Relaxed structures from a DFT study of interstitial Cu at the P core of the Lomer edge dislocation in GaP (F-43m)

They can include metastable forms and reference structures, such as a clean host or a free molecule. Learned potentials proposed many of the starting structures, and made any amorphous part.

The defect in the dipole's cell (CuGa280P280, net moment 1 μB), relaxed in r2SCAN:
561
Lattice="19.1433 -19.3605 -1.9294 19.1434 19.3605 1.9258 0 0 15.4207" pbc="T T T"
P 29.376 -4.707 -0.061
Ga 19.198 -17.293 -0.006
P 17.397 -15.854 -0.008
P 21.206 -15.915 -0.004
Ga 19.66 -11.772 -0.003
Ga 23.495 -11.805 0.001
Ga 15.908 -11.678 -0.006
Ga 12.147 -11.517 -0.006
P 25.491 -10.456 0.005
P 21.593 -10.39 0
P 10.209 -10.264 -0.004
P 14.076 -10.269 -0.005
P 17.819 -10.343 -0.004
Ga 8.302 -6.422 -0.004
Ga 12.118 -6.422 -0.005
Ga 15.864 -6.319 -0.004
Ga 19.576 -6.231 -0.002
Ga 23.427 -6.219 0.003
Ga 27.346 -6.124 0.046
Ga 31.35 -6.149 -0.037
P 10.21 -5.164 -0.003
P 6.47 -5.029 -0.004
P 13.951 -5.029 -0.004
P 17.644 -4.845 -0.002
P 21.445 -4.831 0.004
P 25.317 -4.768 0.018
P 33.393 -4.771 -0.014
Ga 9.003 -1.192 -0.004
Ga 11.421 -1.193 -0.004
Ga 5.349 -0.79 -0.004
Ga 15.077 -0.791 -0.004
Ga 1.514 -0.709 -0.01
Ga 18.92 -0.712 -0.004
Ga 22.789 -0.667 -0.002
Ga 35.946 -0.655 -0.025
Ga 26.713 -0.555 -0.016
Cu 30.58 -3.171 0.968
P 32.01 -1.759 1.834
P 18.826 -18.638 1.923
Ga 21.407 -14.551 1.926
Ga 17.597 -14.501 1.923
P 23.412 -13.201 1.928
P 19.553 -13.137 1.925
P 15.838 -13.003 1.921
Ga 10.208 -8.973 1.923
Ga 14.064 -8.976 1.923
Ga 17.816 -9.005 1.925
Ga 21.588 -9.004 1.929
Ga 25.47 -9.032 1.936
Ga 29.349 -9.03 1.93
P 8.276 -7.711 1.924
P 12.14 -7.711 1.924
P 15.941 -7.632 1.924
P 19.679 -7.597 1.928
P 23.515 -7.618 1.935
Ga 10.211 -3.885 1.925
Ga 6.596 -3.723 1.925
Ga 13.827 -3.723 1.925
Ga 17.427 -3.489 1.926
Ga 21.196 -3.461 1.931
Ga 33.711 -3.356 1.899
P 8.461 -2.429 1.925
P 11.961 -2.43 1.925
P 4.952 -2.126 1.925
P 15.473 -2.127 1.926
P 19.228 -2.061 1.928
P 23.017 -2.026 1.937
P 35.722 -2.015 1.912
Ga 7.872 1.835 1.927
Ga 12.55 1.834 1.926
Ga 3.907 2.017 1.926
Ga 16.517 2.016 1.925
Ga 20.371 2.063 1.927
Ga 24.151 2.132 1.927
Ga 34.568 2.144 1.915
Ga 27.708 2.554 1.919
Ga 31.006 2.558 1.918
P 10.211 2.99 1.927
P 6.005 3.335 1.928
P 14.418 3.334 1.926
P 18.361 3.444 1.926
P 22.175 3.498 1.927
P 25.763 3.755 1.923
P 32.949 3.76 1.918
P 29.355 4.105 1.921
Ga 8.271 7.42 1.931
Ga 12.149 7.421 1.926
Ga 16.067 7.557 1.923
Ga 19.903 7.588 1.923
Ga 23.654 7.682 1.923
Ga 27.415 7.843 1.922
P 10.209 8.889 1.93
P 14.07 8.907 1.921
P 17.969 8.971 1.921
P 21.744 9.017 1.922
P 25.485 9.091 1.923
Ga 23.7 13.042 1.921
Ga 16.141 13.145 1.91
Ga 19.989 13.13 1.917
P 18.124 14.531 1.919
P 21.921 14.516 1.922
P 27.4 -7.573 1.956
Ga 25.016 -3.399 1.951
P 26.783 -1.852 1.973
Ga 28.846 -2.961 2.428
P 17.385 -15.861 3.849
Ga 15.906 -11.678 3.849
Ga 12.145 -11.517 3.849
Ga 31.309 -6.106 3.824
P 33.363 -4.753 3.82
P 34.104 0.805 3.846
P 28.218 1.266 3.845
P 30.469 1.263 3.838
Ga 33.044 5.083 3.846
Ga 29.352 5.354 3.847
P 27.42 6.56 3.85
P 31.285 6.561 3.847
Ga 14.079 10.341 3.849
Ga 17.967 10.361 3.849
P 16.038 11.748 3.844
P 23.618 11.729 3.85
P 12.14 11.802 3.84
P 19.878 11.765 3.848
Ga 18.384 15.902 3.845
Ga 22.143 15.871 3.85
P 20.347 17.303 3.847
Ga 19.189 -17.296 3.852
P 21.199 -15.917 3.853
Ga 19.657 -11.773 3.853
Ga 23.49 -11.809 3.858
P 25.485 -10.461 3.865
P 21.59 -10.391 3.857
P 10.207 -10.264 3.851
P 14.075 -10.269 3.85
P 17.816 -10.344 3.852
Ga 8.298 -6.421 3.853
Ga 12.115 -6.421 3.852
Ga 15.86 -6.319 3.853
Ga 19.568 -6.231 3.858
Ga 23.408 -6.225 3.871
Ga 27.3 -6.185 3.916
P 10.207 -5.164 3.852
P 6.465 -5.029 3.853
P 13.947 -5.029 3.853
P 17.638 -4.844 3.854
P 21.434 -4.833 3.859
P 25.296 -4.787 3.874
Ga 9 -1.192 3.854
Ga 11.418 -1.193 3.854
Ga 5.344 -0.79 3.855
Ga 15.073 -0.791 3.855
Ga 1.503 -0.71 3.854
Ga 18.913 -0.712 3.859
Ga 22.772 -0.665 3.87
Ga 35.925 -0.659 3.85
Ga 26.646 -0.517 3.914
Ga 31.998 -0.55 3.854
P 7.439 0.519 3.855
P 12.98 0.519 3.854
P 3.544 0.671 3.854
P 16.874 0.67 3.855
P 20.733 0.72 3.859
P 24.576 0.819 3.88
Ga 10.21 4.456 3.856
Ga 6.159 4.717 3.856
Ga 14.26 4.718 3.854
Ga 18.155 4.81 3.854
Ga 21.967 4.857 3.856
Ga 25.661 5.08 3.851
P 8.252 5.975 3.858
P 12.167 5.976 3.854
P 16.149 6.162 3.852
P 20.01 6.222 3.852
P 23.724 6.357 3.851
Ga 21.742 10.357 3.85
Ga 25.495 10.384 3.85
P 29.233 -4.749 3.958
P 31.55 -1.941 5.747
P 18.8 -18.647 5.774
Ga 21.403 -14.552 5.781
Ga 17.593 -14.504 5.776
P 23.409 -13.202 5.786
P 19.55 -13.138 5.78
P 15.835 -13.003 5.775
Ga 25.459 -9.051 5.808
Ga 10.207 -8.973 5.779
Ga 14.062 -8.976 5.778
Ga 17.814 -9.005 5.781
Ga 21.585 -9.005 5.787
Ga 29.346 -9.029 5.784
P 8.275 -7.711 5.78
P 12.138 -7.711 5.779
P 15.939 -7.633 5.781
P 19.677 -7.598 5.785
P 23.512 -7.625 5.796
P 27.379 -7.604 5.828
Ga 10.207 -3.884 5.78
Ga 6.582 -3.72 5.78
Ga 13.833 -3.721 5.781
Ga 17.451 -3.487 5.782
Ga 21.261 -3.457 5.786
Ga 25.189 -3.377 5.795
Ga 33.49 -3.372 5.76
Ga 29.317 -3.243 5.815
P 8.453 -2.43 5.781
P 11.962 -2.431 5.781
P 4.927 -2.129 5.78
P 15.487 -2.129 5.781
P 19.266 -2.065 5.783
P 23.116 -2.033 5.789
P 35.574 -2.032 5.767
P 27.111 -1.924 5.791
Ga 7.868 1.834 5.783
Ga 12.549 1.834 5.782
Ga 3.901 2.016 5.783
Ga 16.516 2.016 5.783
Ga 20.369 2.064 5.788
Ga 24.14 2.141 5.806
Ga 34.555 2.129 5.772
Ga 27.7 2.56 5.77
Ga 31 2.554 5.764
P 10.209 2.99 5.783
P 6 3.334 5.784
P 14.417 3.334 5.782
P 18.36 3.444 5.783
P 22.169 3.504 5.79
P 25.756 3.761 5.781
P 32.945 3.756 5.77
P 29.352 4.105 5.772
Ga 8.268 7.419 5.787
Ga 12.147 7.421 5.782
Ga 16.065 7.559 5.779
Ga 19.902 7.589 5.78
Ga 23.653 7.682 5.779
Ga 27.414 7.843 5.777
P 10.206 8.887 5.786
P 14.067 8.909 5.777
P 17.967 8.972 5.778
P 21.743 9.017 5.778
P 25.484 9.091 5.778
Ga 23.695 13.043 5.779
Ga 19.979 13.132 5.778
Ga 16.115 13.153 5.772
P 18.109 14.532 5.771
P 21.914 14.516 5.777
Ga 19.181 -17.3 7.702
P 17.377 -15.866 7.697
P 21.194 -15.92 7.707
Ga 19.659 -11.769 7.705
Ga 23.489 -11.813 7.718
Ga 15.905 -11.677 7.702
Ga 12.144 -11.517 7.703
P 25.482 -10.471 7.73
P 21.592 -10.391 7.713
P 10.207 -10.263 7.706
P 14.074 -10.269 7.705
P 17.816 -10.344 7.707
Ga 8.298 -6.42 7.707
Ga 12.117 -6.42 7.707
Ga 15.866 -6.317 7.708
Ga 19.582 -6.227 7.711
Ga 23.437 -6.213 7.717
Ga 27.365 -6.131 7.731
Ga 31.327 -6.121 7.698
P 10.208 -5.163 7.708
P 6.464 -5.028 7.707
P 13.952 -5.029 7.708
P 17.649 -4.844 7.709
P 21.457 -4.831 7.714
P 25.341 -4.774 7.721
P 33.354 -4.768 7.692
P 29.343 -4.661 7.735
Ga 8.998 -1.191 7.708
Ga 11.418 -1.192 7.708
Ga 5.332 -0.792 7.708
Ga 15.082 -0.792 7.709
Ga 1.48 -0.714 7.705
Ga 18.933 -0.715 7.711
Ga 22.814 -0.669 7.717
Ga 35.882 -0.67 7.696
Ga 26.764 -0.576 7.723
Ga 31.924 -0.586 7.679
P 7.432 0.516 7.709
P 12.984 0.516 7.709
P 3.53 0.667 7.708
P 16.885 0.667 7.709
P 20.757 0.713 7.712
P 24.639 0.786 7.717
P 34.055 0.784 7.688
P 28.229 1.283 7.702
P 30.471 1.281 7.699
Ga 10.209 4.456 7.711
Ga 6.157 4.716 7.712
Ga 14.26 4.718 7.709
Ga 18.155 4.811 7.71
Ga 21.965 4.859 7.717
Ga 25.661 5.083 7.708
Ga 33.042 5.081 7.697
Ga 29.352 5.352 7.701
P 8.25 5.974 7.714
P 12.167 5.976 7.71
P 16.148 6.162 7.707
P 20.009 6.224 7.71
P 23.724 6.358 7.708
P 27.421 6.561 7.705
P 31.283 6.561 7.701
Ga 14.073 10.344 7.702
Ga 17.964 10.362 7.704
Ga 21.741 10.356 7.707
Ga 25.494 10.384 7.706
P 16.033 11.75 7.7
P 23.617 11.728 7.706
P 12.138 11.812 7.693
P 19.877 11.764 7.706
Ga 18.288 15.906 7.699
Ga 22.104 15.874 7.704
P 20.288 17.296 7.702
P 18.807 -18.645 9.629
Ga 21.406 -14.553 9.634
Ga 17.602 -14.494 9.615
P 23.412 -13.204 9.643
P 19.557 -13.134 9.629
P 15.838 -13.001 9.629
Ga 10.209 -8.972 9.634
Ga 14.066 -8.976 9.633
Ga 17.82 -9.004 9.634
Ga 21.595 -9 9.639
Ga 25.481 -9.025 9.649
Ga 29.353 -9.028 9.639
P 8.276 -7.711 9.635
P 12.141 -7.711 9.634
P 15.944 -7.632 9.635
P 19.685 -7.596 9.638
P 23.526 -7.614 9.645
Ga 10.209 -3.883 9.635
Ga 6.582 -3.72 9.635
Ga 13.836 -3.72 9.635
Ga 17.458 -3.486 9.637
Ga 21.276 -3.455 9.641
Ga 25.215 -3.373 9.647
Ga 33.49 -3.373 9.622
Ga 29.355 -3.219 9.639
P 8.454 -2.43 9.635
P 11.964 -2.431 9.635
P 4.926 -2.13 9.635
P 15.492 -2.13 9.636
P 19.276 -2.066 9.638
P 23.134 -2.035 9.643
P 35.57 -2.032 9.625
P 27.144 -1.93 9.647
P 31.561 -1.928 9.616
Ga 7.866 1.833 9.637
Ga 12.553 1.833 9.636
Ga 3.896 2.013 9.636
Ga 16.523 2.013 9.636
Ga 20.381 2.059 9.638
Ga 24.167 2.117 9.644
Ga 34.54 2.118 9.614
Ga 27.703 2.562 9.633
Ga 31.005 2.562 9.628
P 10.21 2.988 9.637
P 5.998 3.332 9.638
P 14.421 3.332 9.636
P 18.368 3.44 9.635
P 22.187 3.491 9.639
P 25.76 3.76 9.636
P 32.947 3.762 9.625
P 29.353 4.108 9.63
Ga 8.271 7.418 9.642
Ga 12.147 7.421 9.637
Ga 16.065 7.559 9.632
Ga 19.901 7.591 9.635
Ga 23.655 7.682 9.636
Ga 27.415 7.843 9.633
P 10.209 8.887 9.641
P 14.067 8.909 9.629
P 17.966 8.973 9.632
P 21.743 9.017 9.634
P 25.485 9.091 9.634
Ga 23.692 13.045 9.633
Ga 19.973 13.136 9.631
Ga 16.116 13.153 9.627
P 18.099 14.532 9.628
P 21.908 14.517 9.632
P 27.414 -7.562 9.658
P 17.411 -15.84 11.541
Ga 31.947 -0.574 11.541
P 34.072 0.796 11.544
Ga 19.2 -17.294 11.551
P 21.207 -15.916 11.56
Ga 19.661 -11.771 11.56
Ga 23.497 -11.804 11.568
Ga 15.908 -11.678 11.558
Ga 12.147 -11.517 11.56
P 25.495 -10.453 11.575
P 21.595 -10.39 11.565
P 10.209 -10.264 11.561
P 14.077 -10.27 11.56
P 17.819 -10.344 11.561
Ga 8.3 -6.42 11.562
Ga 12.119 -6.42 11.562
Ga 15.869 -6.317 11.562
Ga 19.586 -6.226 11.565
Ga 23.444 -6.21 11.571
Ga 27.381 -6.118 11.582
Ga 31.338 -6.122 11.551
P 10.209 -5.163 11.562
P 6.465 -5.028 11.562
P 13.954 -5.029 11.562
P 17.652 -4.844 11.564
P 21.461 -4.83 11.568
P 25.349 -4.771 11.577
P 33.363 -4.768 11.552
P 29.361 -4.65 11.551
Ga 9 -1.191 11.562
Ga 11.42 -1.192 11.563
Ga 5.336 -0.792 11.562
Ga 15.085 -0.792 11.563
Ga 1.486 -0.714 11.559
Ga 18.936 -0.715 11.565
Ga 22.82 -0.671 11.569
Ga 35.891 -0.666 11.551
Ga 26.776 -0.58 11.576
P 7.434 0.517 11.564
P 12.986 0.516 11.563
P 3.534 0.668 11.563
P 16.888 0.667 11.563
P 20.761 0.712 11.566
P 24.648 0.782 11.571
P 28.237 1.281 11.562
P 30.48 1.284 11.559
Ga 10.211 4.455 11.565
Ga 6.16 4.716 11.566
Ga 14.262 4.717 11.562
Ga 18.159 4.808 11.561
Ga 21.97 4.854 11.562
Ga 25.664 5.079 11.565
Ga 33.044 5.087 11.551
Ga 29.352 5.354 11.559
P 8.253 5.974 11.569
P 12.168 5.975 11.564
P 16.152 6.159 11.558
P 20.013 6.22 11.56
P 23.727 6.355 11.563
P 27.42 6.561 11.56
P 31.283 6.563 11.556
Ga 14.08 10.338 11.557
Ga 17.965 10.362 11.559
Ga 21.741 10.358 11.56
Ga 25.495 10.385 11.561
P 16.035 11.749 11.555
P 23.617 11.729 11.56
P 12.147 11.801 11.555
P 19.876 11.766 11.559
Ga 18.284 15.907 11.556
Ga 22.102 15.875 11.559
P 20.285 17.295 11.558
Ga 34.591 2.166 13.44
P 18.841 -18.634 13.48
Ga 21.409 -14.55 13.489
Ga 17.601 -14.498 13.482
P 23.415 -13.2 13.494
P 19.557 -13.135 13.488
P 15.84 -13.001 13.486
Ga 10.21 -8.973 13.489
Ga 14.066 -8.977 13.487
Ga 17.819 -9.005 13.489
Ga 21.594 -9.002 13.492
Ga 25.486 -9.019 13.503
Ga 29.357 -9.024 13.496
P 8.278 -7.711 13.489
P 12.142 -7.712 13.488
P 15.944 -7.633 13.489
P 19.683 -7.597 13.491
P 23.523 -7.617 13.496
P 27.419 -7.548 13.518
Ga 10.211 -3.884 13.49
Ga 6.585 -3.721 13.489
Ga 13.837 -3.721 13.49
Ga 17.456 -3.487 13.491
Ga 21.27 -3.456 13.496
Ga 25.205 -3.373 13.504
Ga 33.512 -3.369 13.48
Ga 29.358 -3.233 13.479
P 8.456 -2.43 13.49
P 11.966 -2.431 13.49
P 4.932 -2.128 13.491
P 15.491 -2.129 13.491
P 19.272 -2.065 13.493
P 23.127 -2.034 13.498
P 35.59 -2.027 13.48
P 27.139 -1.935 13.508
P 31.598 -1.909 13.483
Ga 7.872 1.834 13.491
Ga 12.552 1.834 13.49
Ga 3.908 2.016 13.489
Ga 16.52 2.015 13.489
Ga 20.376 2.062 13.49
Ga 24.155 2.126 13.488
Ga 27.71 2.552 13.497
Ga 31.01 2.568 13.488
P 10.212 2.989 13.492
P 6.006 3.334 13.492
P 14.42 3.333 13.49
P 18.365 3.443 13.489
P 22.18 3.496 13.489
P 25.765 3.754 13.493
P 32.954 3.767 13.477
P 29.354 4.108 13.488
Ga 8.273 7.421 13.496
Ga 12.149 7.42 13.491
Ga 16.071 7.552 13.484
Ga 19.905 7.586 13.487
Ga 23.656 7.681 13.489
Ga 27.416 7.842 13.488
P 10.21 8.89 13.497
P 14.076 8.899 13.48
P 17.971 8.969 13.484
P 21.745 9.016 13.487
P 25.486 9.09 13.488
Ga 23.694 13.045 13.487
Ga 19.977 13.135 13.486
Ga 16.122 13.151 13.482
P 18.104 14.532 13.484
P 21.911 14.517 13.487
Ga 32.12 -0.468 15.329
P 7.442 0.519 15.419
P 12.983 0.518 15.418
P 3.551 0.672 15.417
P 16.878 0.67 15.418
P 20.743 0.718 15.419
P 24.611 0.797 15.416
P 34.173 0.861 15.362
P 28.247 1.257 15.421
P 30.5 1.276 15.411
Ga 10.211 4.456 15.42
Ga 6.162 4.717 15.421
Ga 14.262 4.717 15.418
Ga 18.157 4.809 15.417
Ga 21.969 4.855 15.417
Ga 25.663 5.08 15.417
Ga 33.048 5.083 15.409
Ga 29.354 5.354 15.415
P 8.254 5.976 15.423
P 12.168 5.976 15.419
P 16.15 6.161 15.416
P 20.012 6.221 15.416
P 23.726 6.356 15.417
P 27.421 6.56 15.416
P 31.287 6.561 15.413
Ga 14.093 10.326 15.404
Ga 17.974 10.357 15.411
Ga 21.746 10.355 15.414
Ga 25.497 10.384 15.415
P 16.046 11.741 15.406
P 23.62 11.728 15.414
P 12.168 11.781 15.393
P 19.883 11.763 15.411
Ga 18.299 15.907 15.412
Ga 22.11 15.874 15.415
P 20.296 17.298 15.414
